DFT results

Task: estimate the transition-state theory on RPBE//r2SCAN+rVV10 result for the reaction O-SiH3* + H2O2 → O-SiH2(OH)* + H2O (oxidant's insertion; following O-H* + SiH3(NiPr2) → O-SiH3* + HNiPr2; the grafted Si is bonded to one O of the surface) on hydroxylated α-cristobalite SiO2(101) with 4.9 single silanols per nm² (surface cell area 1.63 nm²) (remark: not checked against measurements).
Answer: log10[k(100 °C)/s⁻¹], starting from the adsorbed state 2.8 and log10[k(200 °C)/s⁻¹], starting from the adsorbed state 4.6

Task: estimate the r2SCAN ΔSCF result for an O atom (neighbours Zn at 1.89 Å (which has 4 O), Zn at 1.94 Å (4 O), Zn at 1.96 Å (3 O), Zn at 2.04 Å (5 O); 2.79 Å from the defect) at interstitial H (charge -1; as H on metal; nearest metals Zn at 1.7 Å, Zn at 1.7 Å, Zn at 2.9 Å, Zn at 3.1 Å and Zn at 3.2 Å) in a-InZnO (In:Zn = 1:5) (remark: not checked against measurements; a learned potential made the glass; usually not the lowest form at this charge; without the cell's charged background, about 0.2 eV higher per unit of positive charge).
Answer: O 1s chemical shift in binding energy, referenced to the average of all O sites in the defect-free film -0.28 eV